reaction Ru(C2H5)Cp(CO)2* → Ru(C2H4)Cp(CO)2* + H* on Ru(0001) precovered with 1.3 (Cp) per nm², slab area 1.59 × 10⁻¹⁴ cm² per cell / harmonic transition-state theory on r²SCAN+rVV10//rev-vdW-DF2 (remark: the same calculation in rev-vdW-DF2 missed its lab check on clean surfaces' barriers; may be too fast, as any rise to the separated fragments isn't counted) / log10 of the forward rate coefficient in s⁻¹ at 200 °C 6.0 / log10 of the forward rate coefficient in s⁻¹ at 300 °C 7.1 / log10 of the forward rate coefficient in s⁻¹ at 400 °C 7.9 / base-10 logarithm of the reaction probability per incident gas molecule at 300 °C, if not blocked by the layer 0.0
reaction MoCp(CO)2(NO)* → MoCp(CO)(NO)* + CO* on Mo(110) precovered with 1.1 (Cp) per nm², slab area 1.75 × 10⁻¹⁴ cm² per cell / harmonic transition-state theory on rev-vdW-DF2 (remark: this method missed its lab check on clean surfaces' barriers; it may split as it lands; the barrier may be too high, as the path starts above the reactants' lowest state; may be too fast, as any rise to the separated fragments isn't counted) / log10 of the forward rate coefficient in s⁻¹ at 200 °C 5.1 / log10 of the forward rate coefficient in s⁻¹ at 300 °C 6.5 / log10 of the forward rate coefficient in s⁻¹ at 400 °C 7.6